ordered Hf0.5Zr0.5O2 (Pc), vacancy–Si defect pair (VO–SiHf), on the O site with 2 Hf + 1 Zr neighbours at a mean 2.11 Å, net spin 0 μB at charge 0 and 1 μB at charge -1, in a metastable form at charge 0 | DD-r²SCAN | trap level E_t − E_v (0/−1): 4.98 eV | trap depth E_c − E_t (0/−1): 1.35 eV
EtSH adsorbed on bare 4H-SiC(11-20), coverage 0.93 per nm², reacted: split into C2H5S (on Si) and H (on C), 1 S-H bond opened | ωB97M-V//r²SCAN+rVV10 (remark: the same calculation in r2SCAN+rVV10 missed its lab check; other products may be lower) | reactive chemisorption energy, gas-phase reference (negative = exothermic): -3.26 eV
gallium zinc oxide (amorphous, 1 Ga per 1 Zn), Zn atom (bonded to 4 O; 3.52 Å from the defect) at interstitial H (charge +1; as a hydroxyl; nearest metals Zn at 2.5 Å, Ga at 2.5 Å, Ga at 2.5 Å, Ga at 2.6 Å and Zn at 2.8 Å) | r²SCAN (remark: such values missed their lab check; a learned potential made the glass; includes a lasting rearrangement of the glass) | ⁶⁷Zn C_Q: 19.0 MHz | EFG asymmetry parameter η: 0.22
(-111) facet of monoclinic HfO2 hydroxylated to 2.3 terminal and 2.3 bridging OH sites per nm², band of the Hf-O stretch of OH bonded to Hf (one mode per cell) at the reacting site after the step O-H* + O-Hf(OH)3* → (O)2Hf(OH)2* + H2O (earlier: HfCl4 binds at O-H and loses Cl as HCl, then H2O replaces the grafted group's Cl with OH, releasing HCl (three times)), 1.3 nm² cell | rev-vdW-DF2 (remark: such values missed their lab check in r2SCAN+rVV10; the product may have lower forms) | harmonic vibrational wavenumber ν̃: 667 1/cm
2H-molybdenum disulphide (P6_3/mmc), P–Cl defect pair (PS–ClS), 2H polytype, at the measured lattice, charge 0, atom: Cl with 3 Mo at 2.46 Å, part of the defect | PBEsol ΔSCF on r²SCAN geometries (remark: such values missed their lab check, which had only other elements) | Cl 2p XPS chemical shift vs. Cl on the S site (q = +1): -0.40 eV
molybdenum disilicide (MoSi2) (I4/mmm), native Mo interstitial (Mo_i) | r²SCAN + transition-state theory with r²SCAN vibrations (remark: this method missed its lab check on diffusion in compounds; its lowest form is Mo on Si's site plus Si interstitial; a lower path may exist) | log10 of the defect diffusivity in the basal plane in cm²/s at 300 °C: -12.7
indium zinc oxide (amorphous, 5 In per 1 Zn), O atom (bonded to 3 In; 3.42 Å from the defect) at interstitial H (charge -1; as a hydroxyl; nearest metals In at 2.6 Å, In at 3.0 Å, In at 3.0 Å, In at 3.3 Å and In at 3.3 Å) | HSE06 on r²SCAN geometries (remark: such values missed their lab check; a learned potential made the glass; the structure isn't a minimum in HSE06; it may ionize in a larger cell; metals trap two of the electrons, and in HSE06 such forms are almost never as stable as charge +1; includes a lasting rearrangement of the glass) | ¹⁷O NMR quadrupolar coupling parameter C_Q: 6.25 MHz
CuCl2 surface with (001) orientation, reaction Cu(SMe2)* + SMe2(g) → Cu(SMe2)2* at a top Cu atom (originally bonded to 4 Cl), 1.67 nm² cell | rev-vdW-DF2//r²SCAN+rVV10 (remark: not checked against measurements; a lower magnetic state may exist; a state may be metastable; its electronic state is in doubt) | ΔE_uptake of the ligand: -0.38 eV
aqueous-phase Zr–O bond breaking by the HF2⁻ anion in zirconium silicate modeled by the Zr(OSiH3)2(OH)-OSiH3 cluster, 3 further explicit waters, etchant at 1 mol/L, a path on which the metal first binds the new group | r²SCAN-D4/SMD//B3LYP-D4 (remark: this method missed its lab check; another path, with a much lower barrier, may be taken instead; the metal has fewer neighbors than in many solids, so may react far more easily than its film; the metal may hold too few waters; ωB97M-V's barriers on metals are below measured ones; forms with a further bridge, which can be much lower, were left out) | ΔG‡ at 25 °C (maximum rise in G from the reactants or any prior minimum): 56.2 kJ/mol | log10 of the per-bond transition state theory rate in s⁻¹ at 25 °C in 1 M etchant: 2.9
β-Si3N4(0001) with 6.0 NH2/nm² and 6.0 NH/nm², band of the C-C stretch of CH3 bonded to C (mixed with the rock of CH3 bonded to C; bend of CH bonded to two C and Ru; one mode per cell) at the reacting site after the step N-H* + Ru(EtCp)(dmpd) → N-Ru(EtCp)* + Hdmpd (dmpd = 2,4-dimethylpentadienyl), 1.5 nm² cell | r²SCAN+rVV10 (remark: the product may have lower forms) | average length of the bonds undergoing the stretching vibration: 1.524 Å | bond-projected interatomic force constant in Cartesian coordinates: 18.3 eV/Å² | relative contribution of the named vibration to the band: 39 %
bare Ta(110), ordered monolayer of the amine C12H27N (R-NH2 → RNH2*, R = dodecyl), 5.21 molecules per nm², 2 per cell | rev-vdW-DF2 (remark: this kind of calculation missed its lab check) | film thickness from the topmost atom of the uncoated substrate to the topmost atom of the monolayer, ignoring hydrogen: 16.5 Å
BCl3 on the fluorinated α-Al2O3 (1-102) face with 8.2 on-top F and 8.2 bridging F per square nanometre, coverage 0.82 per nm², intact | r²SCAN+rVV10 (remark: not checked against measurements; the surface is metastable, as it has a lower form; a bond of the surface opens) | binding energy to the surface (negative if bound): -0.71 eV
the reaction Al(CH3CH(CH2)CH3)3Cl* + Cu* → Al(CH3CH(CH2)CH3)2Cl* + Cu(CH3CH(CH2)CH3)* on Al/Cu-terminated η2-CuAl(001) (axes b < c < a) | optB88-vdW//rev-vdW-DF2 (remark: this method puts whole depositions too far uphill) | ΔE_rxn (species adsorbed separately): -0.76 eV
reactant-side complex in the gas-phase protolytic ligand exchange Ti(CH3)Cl3 + CH3CH(CH3)OH → Ti(CH3CH(CH3)O)(CH3)Cl2 + HCl, singlet | ωB97X-D3(BJ) | H–Cl distance (bond formed in the reaction): 2.49 Å | H-Cl MBO (bond formed on reaction): 0.04
indium gallium oxide (amorphous, 1 In per 1 Ga), O atom (bonded to 2 In and 1 Ga; 3.12 Å from the defect) at an O vacancy holding one H (charge +1; as H on metal; the missing O was bonded to 3 In and 1 Ga; nearest metals In at 2.5 Å, In at 2.5 Å, In at 2.7 Å, Ga at 2.7 Å and In at 3.0 Å) | r²SCAN (remark: such values missed their lab check; a learned potential made the glass; includes a lasting rearrangement of the glass; the sign means little, as η is near 1) | ¹⁷O NMR quadrupolar coupling parameter C_Q: 4.28 MHz | EFG asymmetry parameter η: 0.96
the gas-phase abstraction Ru(cod)(CO)3 + OH → Ru(cyclo[CH2CH2CHCHCH2CHCHCH])(CO)3 + H2O, cod: 1,5-cyclooctadiene | transition-state theory with Eckart tunneling on PBE0-D3(BJ)//ωB97X-D3(BJ) (remark: not checked against measurements; overstated, as the saddle lies below the reactants) | log10 rate constant (cm3 molecule-1 s-1, 100 °C, high-P limit): -9.9 | log10 rate constant (cm3 molecule-1 s-1, 200 °C, high-P limit): -10.5 | log10 rate constant (cm3 molecule-1 s-1, 300 °C, high-P limit): -10.9 | log10 rate constant (cm3 molecule-1 s-1, 400 °C, high-P limit): -11.1
Si on Ga's site near the interface of SiO2 on the polar faces of GaN, 3.3 Å into the GaN from interface 1, the Ga face, (0001), of GaN against SiO2, at a site bonded to 4 N | r²SCAN (remark: one site in one model; the same calculation in HSE06 missed its lab check) | defect effective U parameter centered on charge state 0: 0.74 eV
indium phosphide (InP) (F-43m), ordered alloy formed by replacing 1 out of every 8 In atoms with B, neutral In7BP8 cell of symmetry F-43m, in shear on (111) along [11-2], other stresses relaxed | RPBE (remark: past the peak, where the crystal may have given way) | τ_true at shear strain γ = 26.7%: 2.89 GPa
reaction Al(iPr-amd)(C2H5)* → Al(C2H5)* + iPr-amd* on Al/Cu-terminated θ-CuAl2(101), iPr-amd: N,N'-diisopropylacetamidinate | optB88-vdW//rev-vdW-DF2 (remark: the same calculation in rev-vdW-DF2 missed its lab check; a much lower path may exist; DFT didn't follow the whole path) | reaction barrier measured from the adsorbed reactant: 1.20 eV
aluminum antimonide (AlSb) (F-43m), Sb_Al at the Al core of the 90° Shockley partial dislocation, Burgers vector 1/6⟨112⟩, line along ⟨110⟩, glide plane (111), core structure: glide set, with the double-period reconstruction, one defect per 17.5 Å of line | dielectric-dependent r²SCAN hybrid on r²SCAN geometries (remark: the same calculation in r2SCAN missed its lab check in Si; includes the potential of a charged line, which depends on the cell) | defect–dislocation interaction energy at defect charge q = +1, with attraction counted as positive: 1.44 eV
one S atom on a free-standing trigonal prismatic (1H) WSe2 monolayer with one top-plane Se atom removed, where it lands from below | HSE06-D3(BJ) on r²SCAN+rVV10 geometries | calculated electronic bandgap at the Gamma point (periodic sheet, 80 atoms): 1.66 eV
indium gallium oxide (amorphous, 2 In per 1 Ga), O atom (bonded to 1 In and 2 Ga; to 2 In and 2 Ga without the defect; 3.51 Å from the defect) at interstitial H (charge -1; as a hydroxyl; nearest metals Ga at 2.5 Å, In at 2.5 Å, In at 2.9 Å, In at 2.9 Å and Ga at 2.9 Å) | HSE06 on r²SCAN geometries (remark: such values missed their lab check; a learned potential made the glass; metals trap two of the electrons, and in HSE06 such forms are almost never as stable as charge +1; includes a lasting rearrangement of the glass) | ¹⁷O NMR quadrupolar coupling parameter C_Q: 5.26 MHz
wurtzite AlN with O on 6.25% of the anion sites and compensating vacancies on 2.08% of the cation sites, (0001) film at 0% biaxial strain, Al47N45O3 cell, uniform polarization reversal through the layered hexagonal structure | LDA (remark: the same calculation in r2SCAN+rVV10 missed its lab check; real films switch at far lower fields) | ideal coercive field from the steepest point of the switching energy profile, forward: 36.6 MV/cm | intrinsic coercive field from max. dE/dP along the path, backward switching: 36.5 MV/cm
W-substituted CaTiO3 perovskite (1 W replacing Ti, 1 Ca vacancy, 8-f.u. cell), lowest arrangement found, stress-free, space group P1, pseudocubic axes a ≤ b ≤ c | LDA (remark: not checked against measurements; the perovskite cell's tilts and polarity may come from its cation order; the cell is polar, so this may be a frozen ferroelectric's response; includes local shifts around the defects) | ionic polarization calculated from formal charges: 9.0 μC/cm2
first transition state in the aqueous oxidation of the Si-Ge bond of SiH2(OH)-GeH3 (a cluster model of SiGe) by H2O2 with NH3, 3 further explicit waters, etchant at 1 mol/L, its parts already together, multistep oxidation; at this point: Si-O forms and H transfer | ωB97M-V/SMD//B3LYP-D4 | Si–Ge(leaving group) Wiberg bond index: 0.94 | central Si atomic charge (IAO): 0.90 e | IAO atomic charge on the departing Ge atom: 0.15 e | Si-O Wiberg bond order (forming bond): 0.17
CH3F* → CH3* + F* on the Si/Ti-terminated C54-TiSi2(131) surface (lattice parameters a < b < c) | optB88-vdW//rev-vdW-DF2 (remark: the same calculation in rev-vdW-DF2 missed its lab check; a structure isn't fully relaxed) | reaction barrier measured from the adsorbed reactant: 0.44 eV | transition-state energy relative to the gas-phase reactant: -0.41 eV
Si(100)-(2×1) with the dangling bond of every dimer atom saturated by one H, surface Si atom (bonded to 3 Si, and to Sb of the adsorbate; level with the adsorbate-free surface's top heavy atom) beside the adsorbed product of the step Si-H* + SbCl3 → Si-SbCl2* + HCl, coverage 0.85 per nm² | r²SCAN on r²SCAN+rVV10 geometries (remark: the product may have lower forms; less sure, as electrons probably drifted into a level that the hole pulls down) | atoms-in-molecules (AIM) charge on Si with the core vacancy present and its charge counted: -1.26 e
breaking of the Al-P bond in a cluster model of AlP, AlCl2(H2O)-PH2, on reaction with H3PO4 in the aqueous phase, 3 further explicit waters, etchant at 1 mol/L, a path on which the metal first binds the new group | ωB97M-V/SMD//B3LYP-D4 (remark: this method missed its lab check; the vibrations don't confirm a saddle; the metal has fewer neighbors than in many solids, so may react far more easily than its film; the metal may hold too few waters; ωB97M-V's barriers on metals are below measured ones) | ΔG‡ at 25 °C (maximum rise in G from the reactants or any prior minimum): 43.8 kJ/mol | log10 of the per-bond transition state theory rate in s⁻¹ at 25 °C in 1 M etchant: 5.1
pentatitanium trisilicide (Ti5Si3) (P6_3/mcm), interstitial Br diffusion, in the fastest direction, along [001] | r²SCAN+rVV10 + harmonic transition-state theory on rescaled r²SCAN geometries and vibrations (remark: not checked against measurements; one saddle of the network is mostly a move of host atoms, with an assumed prefactor) | log10 diffusivity (m²/s, T = 100 °C): -45.2 | log10 diffusivity (m²/s, T = 400 °C): -28.0 | log10 diffusivity (m²/s, T = 800 °C): -20.0 | diffusion E_a (local Arrhenius slope, 400 °C): 2.86 eV | base-10 logarithm of the Arrhenius prefactor for diffusion in m²/s at 400 °C: -6.6
boron nitride (BN) (F-43m), Mg replacing B (MgB), charge 0, spin 1/2, about C3v symmetry, nucleus: N with 4 B at 1.56 to 1.57 Å, 2.34 Å from the atom with the most spin, mean of 3 alike | r²SCAN on HSE06 geometries | ¹⁴N nuclear quadrupole coupling constant: 0.39 MHz | spin density integrated over the atom's Voronoi cell: 0.058 electrons
polar orthorhombic (Pca21) HfO2 with Gd on 6.25% of the cation sites and compensating vacancies on 1.56% of the O sites, (001) film at -3% biaxial strain, one quasi-random Hf30Gd2O63 cell, lowest unconstrained path found for polarization reversal in 32 formula units | r²SCAN+rVV10 (remark: not checked against measurements; the path passes a structure below both polar states) | ferroelectric switching barrier: 25.8 meV per formula unit
CuAu-ordered Ga0.5Al0.5As (P-4m2), Re replacing Ga (ReGa), an ordered alloy | r²SCAN | shortest Re–As bond length, q = +2: 2.41 Å | rhenium displacement from the lattice site in the +2 charge state: 0.04 Å | shortest Re–As bond length, q = +1: 2.41 Å | rhenium displacement from the lattice site in the +1 charge state: 0.03 Å | shortest Re–As bond length, q = 0: 2.41 Å | rhenium displacement from the lattice site in the 0 charge state: 0.02 Å